Simulation summary

Within r²SCAN+rVV10, triclinic TeO2 (P-1) (at T = 300 K) is found to have a phonon thermal conductivity in the a direction inside one 100 nm grain of 1.4 W m-1 K-1, an intragranular κ_lat along the b axis (grain size 100 nm) of 2.4 W m-1 K-1 and a phonon thermal conductivity in the c direction inside one 100 nm grain of 2.1 W m-1 K-1.
Within r²SCAN+rVV10, orthorhombic Ba2MnAs2 (Ibam) (at T = 600 K) is found to have a phonon thermal conductivity of 0.96 W m-1 K-1, a lattice thermal conductivity without isotope scattering of 0.96 W m-1 K-1, a lattice thermal conductivity at a grain size of 100 nm of 0.81 W m-1 K-1, a lattice heat diffusivity of 0.71 mm²/s, a CV/V of 1.35 MJ/(m³ K) and an anharmonic phonon linewidth as a percentage of phonon frequency (weighted by heat capacity) of 4.4.
Within r²SCAN+rVV10, tetragonal Ga2Se2S (I41md) is found to have an rms vibrational amplitude of gallium along a single axis at T = 298 K of 0.121 Å, an rms vibrational amplitude of selenium along a single axis at T = 298 K of 0.119 Å and an rms vibrational amplitude of sulfur along a single axis at T = 298 K of 0.176 Å.
Within r2SCAN, rhombohedral Zn3TeO6 (R3) is found to have a total (electronic + ionic) dielectric constant of 16.